{"compound": "WC-type niobium(III) nitride", "space_group": "P-6m2", "system": "(0001) in-plane biaxial strain of +3%", "method": "DFT-LDA", "near-Fermi-level density of states (DOS, window half-width ≈ 0.2 eV) [states/eV per atom]": 0.150}
{"compound": "beta-sodium tetrathioantimonate", "method": "DFT-LDA", "Poisson's ratio from the Hill-averaged bulk and shear moduli": 0.332, "speed of sound (longitudinal, polycrystalline) [km/s]": 3.838, "transverse acoustic velocity vT in polycrystalline form [km/s]": 1.926, "θD^el [K]": 231.7}
{"compound": "GeSi₂O₆", "space_group": "C222", "system": "(001) in-plane biaxial strain of +0.5%", "method": "DFT-LDA", "average volume per atom [Å^3/atom]": 14.5}
{"compound": "Mg₂ZnCl₆", "system": "2D sheet", "method": "HSE06@PBE", "conduction band minimum below the vacuum level [eV]": 2.80}